Computed values

Within r²SCAN, O/Cu(111) (fcc Cu) at 4.5 O atoms/nm² after random deposition and annealing (mean of 2 realizations, slab cross-section 89 Å²) is found to have a mean interatomic distance of bonded Cu–O pairs linking added atoms and substrate of 1.90 angstrom.